Within r2SCAN with spin–orbit coupling, free carriers (electrons) in P$_3$SbSn$_2$Zn$_2$ (space group C2) (remark: The undoped crystal's own electrons and holes change the coefficient by 10 μV/K or more up to 10¹⁸ per cm³ at 900 K, and the second set's often at heavier doping and lower temperature too. Those values hang on the gap, and on giving electrons and holes the same relaxation time. r2SCAN usually makes a gap too narrow. HSE06 gives these bands a gap of 1.00 eV) is found to have an absolute Seebeck coefficient S(T = 600 K) at doping level N = 1e+18 cm⁻³ of -368 μV K⁻¹, an absolute Seebeck coefficient S(T = 600 K) at doping level N = 1e+19 cm⁻³ of -219 μV K⁻¹ and an absolute Seebeck coefficient S(T = 600 K) at doping level N = 1e+20 cm⁻³ of -130 μV K⁻¹.

Within r2SCAN with spin–orbit coupling, free carriers (electrons) in titanium tin oxide (Ti$_2$SnO$_6$) (space group P$\bar{3}$1m) is found to have an absolute Seebeck coefficient S(T = 600 K) at doping level N = 1e+18 cm⁻³ of -632 μV K⁻¹, an absolute Seebeck coefficient S(T = 600 K) at doping level N = 1e+19 cm⁻³ of -434 μV K⁻¹, an absolute Seebeck coefficient S(T = 600 K) at doping level N = 1e+20 cm⁻³ of -242 μV K⁻¹ and an absolute Seebeck coefficient S(T = 600 K) at doping level N = 1e+21 cm⁻³ of -92 μV K⁻¹.

Within r2SCAN with spin–orbit coupling, holes in elpasolite Cs2NaScF6 (space group Fm-3m) (remark: The holes are so heavy that they may hop rather than move in bands, which the calculation assumes) is found to have an absolute Seebeck coefficient S(T = 600 K) at doping level N = 1e+18 cm⁻³ of 912 μV K⁻¹, an absolute Seebeck coefficient S(T = 600 K) at doping level N = 1e+19 cm⁻³ of 714 μV K⁻¹, an absolute Seebeck coefficient S(T = 600 K) at doping level N = 1e+20 cm⁻³ of 516 μV K⁻¹ and an absolute Seebeck coefficient S(T = 600 K) at doping level N = 1e+21 cm⁻³ of 319 μV K⁻¹.

Free carriers (electrons) in lithium yttrium copper phosphide (LiYCu$_2$P$_2$) (space group P$\bar{3}$m1) was studied in HSE06 with spin–orbit coupling, where its absolute Seebeck coefficient S(T = 600 K) at doping level N = 1e+18 cm⁻³ equals -21 μV K⁻¹, its absolute Seebeck coefficient S(T = 600 K) at doping level N = 1e+19 cm⁻³ equals -21 μV K⁻¹, its absolute Seebeck coefficient S(T = 600 K) at doping level N = 1e+20 cm⁻³ equals -27 μV K⁻¹ and its absolute Seebeck coefficient S(T = 600 K) at doping level N = 1e+21 cm⁻³ equals -34 μV K⁻¹.

Free carriers (electrons) in anhydrous beryllium sulfate (BeSO$_4$) (space group I$\bar{4}$) was studied in HSE06 with spin–orbit coupling, where its absolute Seebeck coefficient S(T = 600 K) at doping level N = 1e+18 cm⁻³ equals -514 μV K⁻¹, its absolute Seebeck coefficient S(T = 600 K) at doping level N = 1e+19 cm⁻³ equals -318 μV K⁻¹ and its absolute Seebeck coefficient S(T = 600 K) at doping level N = 1e+20 cm⁻³ equals -139 μV K⁻¹.

Within HSE06 with spin–orbit coupling, holes in mercury tin selenide (HgSnSe) (space group P3m1) is found to have an absolute Seebeck coefficient S(T = 600 K) at doping level N = 1e+18 cm⁻³ of -27 μV K⁻¹, an absolute Seebeck coefficient S(T = 600 K) at doping level N = 1e+19 cm⁻³ of -26 μV K⁻¹, an absolute Seebeck coefficient S(T = 600 K) at doping level N = 1e+20 cm⁻³ of -13 μV K⁻¹ and an absolute Seebeck coefficient S(T = 600 K) at doping level N = 1e+21 cm⁻³ of 43 μV K⁻¹.

Within r2SCAN with spin–orbit coupling, holes in TeO2 (space group Pmc21) is found to have an absolute Seebeck coefficient S(T = 600 K) at doping level N = 1e+18 cm⁻³ of 689 μV K⁻¹, an absolute Seebeck coefficient S(T = 600 K) at doping level N = 1e+19 cm⁻³ of 491 μV K⁻¹, an absolute Seebeck coefficient S(T = 600 K) at doping level N = 1e+20 cm⁻³ of 295 μV K⁻¹ and an absolute Seebeck coefficient S(T = 600 K) at doping level N = 1e+21 cm⁻³ of 121 μV K⁻¹.

Within r2SCAN with spin–orbit coupling, holes in AgO$_{12}$P$_3$Sn$_2$ (space group R$\bar{3}$c) (remark: The holes are so heavy that they may hop rather than move in bands, which the calculation assumes) is found to have an absolute Seebeck coefficient S(T = 600 K) at doping level N = 1e+18 cm⁻³ of 770 μV K⁻¹, an absolute Seebeck coefficient S(T = 600 K) at doping level N = 1e+19 cm⁻³ of 571 μV K⁻¹, an absolute Seebeck coefficient S(T = 600 K) at doping level N = 1e+20 cm⁻³ of 373 μV K⁻¹ and an absolute Seebeck coefficient S(T = 600 K) at doping level N = 1e+21 cm⁻³ of 175 μV K⁻¹.